Computed values

ordered Hf₀.₅Zr₀.₅O₂ [P1̄], W_Hf center, ordered phase of the alloy
functional: r²SCAN with HSE06 band edges
remark: a charge may not be stable; the carriers may be the host's own
lowest value of q among the stable charge states: -2 e

ferroelectric LiNbO3 [R3c], interstitial H
functional: HSE
remark: a lower state may be missing; the carriers may be the host's own; a charge may not be stable; not checked against measurements
lowest value of q among the stable charge states: -1 e

2H-MoS₂ [P6₃/mmc], Er_Mo center
functional: DD-RSH-CAM
remark: a charge may not be stable; this method missed its lab check
lowest value of q among the stable charge states: -3 e

2H-WSe2 [P63/mmc], Li on W's site
functional: HSE
lowest value of q among the stable charge states: -2 e

ordered Ge₀.₂₅Si₀.₇₅ [P4̄m2], Br_Ge center, ordered phase of the alloy
functional: DD-RSH-CAM
remark: a further charge may be stable; this method missed its lab check
lowest value of q among the stable charge states: 0.00 e

ordered Sc₀.₁₂₅Al₀.₈₇₅N [Cm], Zn_Al center, alloy with ordered site occupancy, 2a crystallographic site with 4 adjacent nitrogen atoms, 1.91 Å away on average
functional: DD-RSH-CAM
remark: a lower state may be missing; a further charge may be stable; this method missed its lab check
lowest value of q among the stable charge states: -1 e

monoclinic ZrO₂, W_Zr center
functional: DD-RSH-CAM
remark: a charge may not be stable
lowest value of q among the stable charge states: -2 e

rutile SnO2 [P42/mnm], Ti on Sn's site
functional: DD-RSH-CAM
remark: this method missed its lab check
lowest value of q among the stable charge states: 0.00 e

CaF₂ [Fm3̄m], W_Ca center
functional: HSE
remark: a further charge may be stable
lowest value of q among the stable charge states: 0.00 e

PbZrO₃ [Pbam], Y_Pb center, Wyckoff position 4h, coordinated by 8 O at 2.73 Å on average
functional: HSE
remark: this method missed its lab check
lowest value of q among the stable charge states: -1 e

HfO₂ [Pca2₁], Pd_Hf center
functional: HSE
lowest value of q among the stable charge states: -4 e

ZnInGaO₄ [R3m], Ca_Ga center
functional: DD-RSH-CAM
remark: a lower state may be missing; a further charge may be stable; this method missed its lab check
lowest value of q among the stable charge states: -1 e